Task: estimate the r2SCAN on HSE06 geometries result for Y_Hf in hafnon (hafnium orthosilicate) (charge 0, spin 1/2, about C1 symmetry, nucleus: Y with 8 O at 2.21 to 2.39 Å, part of the defect, 4.8 Å from the atom with the most spin) (remark: the defect's images may have set the spin's place; the isotropic part lacks core polarization).
Answer: isotropic ⁸⁹Y hyperfine coupling a -1.93 MHz and axial ⁸⁹Y hyperfine coupling b (A∥ = a + 2b) -1.00 MHz

Q: What does rev-vdW-DF2 give for the Nb(CH3)3Cl–Cl bond-breaking step Nb(CH3)3Cl2* → Nb(CH3)3Cl* + Cl* on Si-terminated NbSi2(10-12) with 6.5 CH3 nm⁻² preadsorbed (supercell area of 1.53 nm²) (remark: this method missed its lab check on clean surfaces' barriers; the surface itself rearranges; the barrier may be far too high, as the path may not begin at the reactant's lowest pose; the layer rearranges into a higher form than its reference, and a lower one may exist; may include a further rebuilding of the surface; no saddle was found on the path)?
A: The energy of the proposed path's top above the adsorbed reactant is 1.77 eV.